Simulation summary

## zinc-blende CdSe (F-43m), +2.25% uniaxial strain along [111]
PET-OMAD-S (machine-learned potential) results
E(ε) − E(0): 2.566 meV atom⁻¹
axial stress under uniaxial loading (tensile positive): 1.324 GPa